Y on Ru's site in amorphous Ru46W28N26 (mean over sites) was studied in r2SCAN meta-GGA (remark: a learned potential made the glass), where its Bader effective charge of Y, positive for electron loss equals 1.60 e, its atomic volume of Y from Bader analysis equals 12.3 Å³, its Y magmom equals 0 μ_B and its nearest-neighbour distance from Y equals 2.20 Å.